Simulation summary

third intermediate in the aqueous cleavage of the B-N bond of B(NH2)2-NHB(NH2)2 (a cluster model of boron nitride) by water (helped by H3PO4), 3 further explicit waters, etchant at 1 mol/L, associative path; at this point: adduct / B3LYP-D4/C-PCM / B-N distance (bond to the leaving group): 1.591 Å / B-O distance (new bond): 1.423 Å / angle between the new bond and the bond to the leaving group: 113 degrees
transition state of the gas-phase ligand exchange Ta((CH3)3CN)(N(CH3)2)3 + BH3 → TaH((CH3)3CN)(N(CH3)2)2 + BH2N(CH3)2, singlet path, step 2 of 2 / ωB97X-D3(BJ) / B-N distance (bond that the reaction forms): 1.41 Å / B-N Mayer bond order (bond that the reaction forms): 1.30